Simulation summary

lead fluoride (Immm), copper substituting for lead, 1-in-8 doping, with +1.6% equibiaxial strain parallel to (110) by PBEsol (remark: doubtful) -> net spin moment of the cell 1 μB